Computed values

r²SCAN run on Si dangling bond back-bonded to two Si and one O near the SiO2/Si(001) interface, 1.2 Å into the Si from interface 1, total charge 0, reaction: Si• + H2 → Si-H + H (remark: one path at one site in one model; the released atom ends up bonded, not free; the same calculation in HSE06 missed its lab check) finished: activation energy of the forward reaction = 0.85 eV, barrier height for the reverse reaction = 1.27 eV, ΔE = E_final − E_initial = -0.41 eV